DFT results

## PtAl₂ [No. 225], migration of the F interstitial
r2SCAN results
remark: not checked against measurements; a lower, broken-up form of the interstitial isn't counted; one hop wasn't confirmed by a DFT saddle, so a barrier may be higher; in at least one functional the barrier is too small to resolve
migration energy for three-dimensional diffusion excluding zero-point energy: 0.30 eV
migration energy for three-dimensional diffusion including zero-point energy: 0.28 eV

## TaN [No. 187], migration of the He interstitial
PBEsol on rescaled r2SCAN geometries results
remark: not checked against measurements
migration energy for three-dimensional diffusion excluding zero-point energy: 2.55 eV
3D diffusion barrier with r2SCAN zero-point correction: 2.52 eV